* (001)-oriented SnF4 surface, reaction Sn(C2H5)2* + 2 F* → Sn vacancy + SnF2(C2H5)2(g) at a top Sn atom (originally bonded to 6 F), simulation cell with a 1.65 nm² cross-section parallel to the surface: HSE06-D3(BJ)//r2SCAN+rVV10 (remark: not checked against measurements; a state may be metastable) ΔE_des of the etch product 3.25 eV
* BaF2(111), reaction BaCl* + F* → Ba vacancy + BaFCl(g) at a top Ba atom (originally bonded to 7 F), 1.48 nm² cell: RPBE//r2SCAN+rVV10 (remark: not checked against measurements) ΔE_des of the etch product 4.20 eV
* (10-14)-oriented MnCl2 surface, reaction Mn(NH2)2* → Mn vacancy + Mn(NH2)2(g) at a top Mn atom (originally bonded to 5 Cl), simulation cell with a 1.58 nm² cross-section parallel to the surface: ωB97M-V//r2SCAN+rVV10 (remark: not checked against measurements) ΔE_des of the etch product 3.84 eV
* α-AlF3(01-12) + 1 AlF3, reaction Al(dmae)* + 2 F* → AlF2(dmae)(g) (dmae = 2-dimethylaminoethoxide) at the added Al atom (originally bonded to 5 F), simulation cell with a 1.92 nm² cross-section parallel to the surface: ωB97M-V//r2SCAN+rVV10 (remark: not checked against measurements) ΔE_des of the etch product 3.60 eV
* amorphous-state GaF3, reaction Ga(Me2amd)* + 2 F* → Ga vacancy + GaF2(Me2amd)(g) (Me2amd = N,N'-dimethylacetamidinate) at a top Ga atom (originally bonded to 5 F), simulation cell with a 1.39 nm² cross-section parallel to the surface: HSE06-D3(BJ)//r2SCAN+rVV10 (remark: not checked against measurements; one site of one small amorphous model) ΔE_des of the etch product 2.84 eV
* (10-10)-oriented LaCl3 surface, reaction La(CF3COO)2* + Cl* → La vacancy + LaCl(CF3COO)2(g) at a top La atom (originally bonded to 8 Cl), simulation cell with a 1.96 nm² cross-section parallel to the surface: RPBE//r2SCAN+rVV10 (remark: not checked against measurements) ΔE_des of the etch product 1.82 eV
* (110)-oriented MgF2 surface, reaction Mg(PEt3)* + 2 F* → Mg vacancy + MgF2(PEt3)(g) at a top Mg atom (originally bonded to 5 F), simulation cell with a 1.58 nm² cross-section parallel to the surface: r2SCAN+rVV10 (remark: not checked against measurements) ΔE_des of the etch product 6.66 eV
* chlorinated (-111)-oriented slab of monoclinic HfO2 with 9.2 × 10¹⁴ chlorine atoms per cm², reaction Hf(acnac)3* + Cl* → Hf vacancy + HfCl(acnac)3(g) (acnac = 4-iminopent-2-en-2-olate) at a top Hf atom (originally bonded to 4 O and 3 Cl), simulation cell with a 1.31 nm² cross-section parallel to the surface: r2SCAN+rVV10 (remark: not checked against measurements; includes the strain of a crowded layer; may include a rearrangement of the surface) ΔE_des of the etch product 2.30 eV
* β-ZrF4(100) with one added ZrF4 unit, reaction Zr(OH)2* + 2 F* → ZrF2(OH)2(g) at the added Zr atom (originally bonded to 6 F), simulation cell with a 1.54 nm² cross-section parallel to the surface: r2SCAN+rVV10 (remark: not checked against measurements) ΔE_des of the etch product 2.71 eV
* fluorinated m-ZrO2(-111) with 18.0 F/nm², reaction Zr(acac)* + 3 F* → Zr vacancy + ZrF3(acac)(g) at a top Zr atom (originally bonded to 6 F; already out on the surface, 6.4 Å from its lattice site), for a reconstructed variant of the surface, lateral cell area 1.33 nm²: r2SCAN+rVV10 (remark: not checked against measurements; includes a rearrangement of the surface; the surface has many rebuilt forms, and lower ones may exist; the surface is metastable, as it has a lower form) ΔE_des of the etch product 3.19 eV
* bare (100) facet of CaO, reaction CaCl2(NH3)* + 2 H* (on O) → Ca vacancy holding 2 H + CaCl2(NH3)(g) at a top Ca atom (originally bonded to 5 O), simulation cell with a 1.37 nm² cross-section parallel to the surface: r2SCAN+rVV10 (remark: not checked against measurements; a state may be metastable) ΔE_des of the etch product 3.68 eV
* amorphous-state HfOF2, reaction Hf(PMe3)2* + 4 F* → Hf vacancy + HfF4(PMe3)2(g) at a top Hf atom (originally bonded to 6 F), simulation cell with a 1.39 nm² cross-section parallel to the surface: ωB97M-V//r2SCAN+rVV10 (remark: not checked against measurements; a state may be metastable; one site of one small amorphous model) ΔE_des of the etch product 3.79 eV
* (001)-oriented CuCl2 surface, reaction Cu(acnac)* + Cl* → Cu vacancy + CuCl(acnac)(g) (acnac = 4-iminopent-2-en-2-olate) at a top Cu atom (originally bonded to 4 Cl), simulation cell with a 1.67 nm² cross-section parallel to the surface: RPBE//r2SCAN+rVV10 (remark: not checked against measurements; a lower magnetic state may exist; its electronic state is in doubt) ΔE_des of the etch product 0.04 eV
* (-111)-oriented HfF4 surface, reaction Hf(acac)3* + F* → Hf vacancy + HfF(acac)3(g) at a top Hf atom (originally bonded to 6 F), simulation cell with a 1.78 nm² cross-section parallel to the surface: r2SCAN+rVV10 (remark: not checked against measurements; a state may be metastable) ΔE_des of the etch product 3.53 eV
* (010) surface of fluorinated β-Ga2O3, 11.6 F atoms/nm², reaction Ga(CF3COO)* + 2 F* → Ga vacancy + GaF2(CF3COO)(g) at a top Ga atom (originally bonded to 3 F and 2 O), simulation cell with a 1.37 nm² cross-section parallel to the surface: RPBE//r2SCAN+rVV10 (remark: not checked against measurements; the surface is metastable, as it has a lower form) ΔE_des of the etch product 2.41 eV
* bare CoO(100), reaction CoCl2(py)2* + 2 H* (on O) → Co vacancy holding 2 H + CoCl2(py)2(g) (py = pyridine) at a top Co atom (originally bonded to 5 O), 1.42 nm² cell: RPBE//r2SCAN+rVV10 (remark: not checked against measurements; a state may be metastable; a structure isn't fully relaxed) ΔE_des of the etch product -0.47 eV